First-principles data

| compound | space group | case | functional | remark | result |
|---|---|---|---|---|---|
| intermetallic Sc₃NiGa₃Sn₂ | P-62m | 119Sn Mössbauer spectrum | r2SCAN meta-GGA | - | isomer shift against CaSnO3 or SnO2 (Sn) 1.81 mm/s; quadrupole splitting (Sn) 1.15 mm/s; field gradient Vzz (Sn) -13.9 ×10²¹ V/m²; field gradient's asymmetry (Sn) 0.00 |
| intermetallic LaIrCd | Cmcm | - | r2SCAN meta-GGA | - | permittivity at 633 nm (ε1) 0.64; permittivity at 633 nm (ε2) 20 |
| RbNaMgP2O7 | Pna21 | - | r2SCAN meta-GGA | - | distance to the next valence band 0.00 eV |
| calcium iridium aluminum germanide (Ca₂Ir₄AlGe₃) | P-4m2 | - | r2SCAN meta-GGA | - | states at Fermi level with spin-orbit coupling 0.40 per eV per atom |
| BaMg2Al2 | I4/mmm | - | r2SCAN meta-GGA | - | interband ε2 (0.5 eV) 25; interband ε2 (0.75 eV) 21; interband ε2 (1 eV) 22; interband ε2 (1.25 eV) 15; interband ε2 (1.5 eV) 21; interband ε2 (2 eV) 17 |
| copper manganese sulfide (CuMnS₂) | P-4m2 | - | r2SCAN meta-GGA | - | resistivity times mean free path along worst axis 26.1 ×10⁻¹⁶ Ω m²; spin polarisation of current 100 % |
| barium strontium silicide (Ba₂SrSi₆) | P6/mmm | - | r2SCAN meta-GGA | - | interband ε2 (3 eV) 10; interband ε2 (5 eV) 7.4 |
| WCr7 | R-3m | - | r2SCAN meta-GGA | - | states at the Fermi level per eV per atom of its element (W 5d) 0.093; states at the Fermi level per eV per atom of its element (Cr 3d) 0.095 |
| intermetallic ZrPtCu | I4mm | - | r2SCAN meta-GGA | - | resistivity times mean free path along worst axis 16.6 ×10⁻¹⁶ Ω m² |
| strontium palladium silicide (SrPd₁₂Si₆) | R-3m | - | r2SCAN meta-GGA | - | resistivity times mean free path along worst axis 21.4 ×10⁻¹⁶ Ω m² |
| Sc3C2 | R-3m | - | r²SCAN+rVV10 | - | permittivity at 633 nm (ε1) 8.6; permittivity at 633 nm (ε2) 13 |
| intermetallic Sm₃Co₃Ga | Cmcm | - | r2SCAN meta-GGA | metallic, and in good metals electrons carry most of the heat | bulk over shear modulus 3.35; longitudinal sound speed 3.53 km/s; transverse sound speed 1.63 km/s; mean sound speed 1.84 km/s; Debye temperature 201 K; minimum lattice thermal conductivity 0.51 W/(m K) |
| indium tin telluride (InSn₄Te₅) | R-3m | 119Sn Mössbauer spectrum | r²SCAN+rVV10 | - | mean isomer shift against CaSnO3 or SnO2 3.40 mm/s |
| Br₃Cs₂FPb | Immm | - | r²SCAN+rVV10 | - | volume 37.5 Å³/atom |
| intermetallic Y₃Rh₈Cu | R3m | - | r2SCAN meta-GGA | - | calculated band gap 0.00 eV |
| Hf2Ti3Cu2 | R3m | - | r2SCAN meta-GGA | - | formation energy -0.03 eV/atom |
| RbKCuBr4 | P21/m | - | r²SCAN+U+rVV10 | - | mean spins with what they induce (Cu) 1 μB |
| intermetallic Pa₂NiBi₄ | P-4m2 | - | r²SCAN+rVV10 | - | nearest neighbours (Ni–Bi) 2.63 Å; nearest neighbours (Pa–Ni) 3.02 Å; nearest neighbours (Bi–Bi) 3.18 Å |
| lanthanum palladium telluride (La₃Pd₃Te₄) | I-43d | - | r²SCAN+rVV10 | - | bulk modulus 82 GPa |
| lithium thallium cerium selenide (LiTl₃Ce₂Se₆) | C2/m | - | r²SCAN+rVV10 | - | mean Bader charge (Li) 0.91 e; mean Bader charge (Tl) 0.56 e; mean Bader charge (Ce) 1.83 e; mean Bader charge (Se) -1.04 e |
| NbO₆SbTi | P-1 | - | r2SCAN meta-GGA | - | electrons per atom (filled shells, Ti 3d) 1.9; band centre from the valence band top (filled shells, Ti 3d) -3.59 eV; electrons per atom (filled shells, Nb 4d) 2.5; band centre from the valence band top (filled shells, Nb 4d) -4.22 eV; electrons per atom (filled shells, Sb 5s) 1.6; band centre from the valence band top (filled shells, Sb 5s) -5.84 eV |
| intermetallic CaTaIr | P4/nmm | - | r2SCAN meta-GGA | - | volume 23.5 Å³/atom |
| intermetallic Sc₄Ni₃ | C2/m | - | r2SCAN meta-GGA | - | wavelength (dip in reflectance) 450 nm; reflectance (dip in reflectance) 44 % |
| CmSb₃O₉ | Cmcm | - | r2SCAN meta-GGA | - | sizes of spin moments (with spin-orbit coupling, Cm) 6.32 μB |